First-principles data

At the rev-vdW-DF2 level, the reaction SiH2I2* → SiHI2* + H* on Ni/Si-terminated NiSi(111) precovered with 2.6 PF3 per nm² (1.16 nm² cell) (remark: this method missed its lab check on clean surfaces' barriers; it may split as it lands; the barrier may be too high, as the path starts above the reactants' lowest state; the layer rearranges into a higher form than its reference, and a lower one may exist) shows an intrinsic activation energy of the surface step, from the adsorbed reactant of 0.60 eV.
According to optB88-vdW//rev-vdW-DF2, adsorbed Si3H8 splitting into adsorbed SiH3SiH2 and SiH3 on the C54-TiSi2(131) slab (Si/Ti-terminated, axes a < b < c) (remark: the same calculation in rev-vdW-DF2 missed its lab check; it probably has a faster way to split; only an estimate, as no saddle converged) has an intrinsic activation energy of the surface step, from the adsorbed reactant of 0.16 eV and a transition-state energy relative to the gas-phase reactant of -1.73 eV.
At the optB88-vdW//rev-vdW-DF2 level, the reaction Co(CH2CHCH2)(CO)3* → Co(CO)3* + CH2CHCH2* on Si-terminated CoSi2(111) precovered with 2.7 N(CH3)2 per nm² (surface cell area 1.49 nm²) (remark: the same calculation in rev-vdW-DF2 missed its lab check on clean surfaces' barriers; the path may rise further; a lower path may have been missed; only an estimate, as no saddle converged) shows an intrinsic activation energy of the surface step, from the adsorbed reactant of 0.96 eV and a transition-state energy relative to the gas-phase reactant of 0.03 eV.
According to RPBE//rev-vdW-DF2, the reaction Al(C2H5)2(EtCp)* → Al(C2H5)2* + (EtCp)* on Al-terminated Ni2Al3(10-11) (remark: an adsorbate's ring lies on the surface, and has nearly left its metal; the top lies below the separated reactants or products) has an intrinsic activation energy of the surface step, from the adsorbed reactant of -0.01 eV.
According to rev-vdW-DF2, the reaction Ir(EtCp)(cod)* → Ir(cod)* + (EtCp)* on Ir(111) precovered with 3.7 CO per nm² (1.61 nm² cell, cod: 1,5-cyclooctadiene) (remark: this method missed its lab check on clean surfaces' barriers; the barrier may be too high, as the path starts above the reactants' lowest state; DFT didn't follow the whole path) has an intrinsic activation energy of the surface step, from the adsorbed reactant of 1.21 eV.
According to rev-vdW-DF2, the reaction Al(N(CH3)2)(iPr-amd)* → Al(iPr-amd)* + N(CH3)2* on Al/Cu-terminated θ-CuAl2(101) (iPr-amd: N,N'-diisopropylacetamidinate) (remark: this method missed its lab check) has an intrinsic activation energy of the surface step, from the adsorbed reactant of 0.79 eV.
According to RPBE//rev-vdW-DF2, Ni(CH2CHCH2)2* → Ni(CH2CHCH2)(CH2CHCH)* + H* on Al/Ni-terminated NiAl(110) with 2.1 preadsorbed CH3CH(CH2)CH3 per nm² (surface cell area 0.94 nm²) (remark: the reactant is unbound in this method, so this means little) has an intrinsic activation energy of the surface step, from the adsorbed reactant of 0.26 eV.
According to r2SCAN+rVV10//rev-vdW-DF2, the surface reaction Mo((CH3)3CN)2Cl2(a) → Mo((CH3)3CN)2Cl(a) + Cl(a) on Mo(110) with a preadsorbed H density of 11.4 nm⁻² (surface cell area 1.75 nm²) (remark: the same calculation in rev-vdW-DF2 missed its lab check on clean surfaces' barriers; the barrier may be too high, as the path starts above the reactants' lowest state) has an intrinsic activation energy of the surface step, from the adsorbed reactant of 0.66 eV and a transition-state energy relative to the gas-phase reactant of -4.15 eV.
According to r2SCAN+rVV10//rev-vdW-DF2, the reaction Mo(C6H6)2* → Mo(cyclo[CCHCHCHCHCH])(C6H6)* + H* on Si-terminated tetragonal MoSi2(112) precovered with 6.1 Cl per nm² (surface cell area 1.65 nm²) (remark: the same calculation in rev-vdW-DF2 missed its lab check on clean surfaces' barriers; the surface itself rearranges; includes a transfer of charge that depends on the cell, and is probably overstated; the layer rearranges into a higher form than its reference, and a lower one may exist; the search may have missed a lower arrangement of the layer; may include a further rebuilding of the surface; only an estimate, as no saddle converged) has an intrinsic activation energy of the surface step, from the adsorbed reactant of 1.39 eV.
At the optB88-vdW//rev-vdW-DF2 level, the formation of HCOO* and H* from HCOOH* on the Ru(0001) slab with Cp preadsorbed at a surface density of 1.3 nm⁻² (surface cell area 1.59 nm²) (remark: the same calculation in rev-vdW-DF2 missed its lab check on clean surfaces' barriers) shows an intrinsic activation energy of the surface step, from the adsorbed reactant of 0.19 eV and a reverse activation barrier from the separately adsorbed products of 1.42 eV.
According to optB88-vdW//rev-vdW-DF2, the reaction Ru(chd)(CO)3* → Ru(cyclo[CH2CHCHCHCHCH])(CO)3* + H* on Al/Ru-terminated RuAl(110) (chd: 1,3-cyclohexadiene) (remark: the same calculation in rev-vdW-DF2 missed its lab check; the barrier may be far too high, as the path may not begin at the reactant's lowest pose) has an intrinsic activation energy of the surface step, from the adsorbed reactant of 1.74 eV and a transition-state energy relative to the gas-phase reactant of -1.80 eV.
According to optB88-vdW//rev-vdW-DF2, HfH(NH2)Cl2* → HfHCl2* + NH2* on Hf/N-terminated HfN(100) (remark: the same calculation in rev-vdW-DF2 missed its lab check) has an intrinsic activation energy of the surface step, from the adsorbed reactant of 1.53 eV.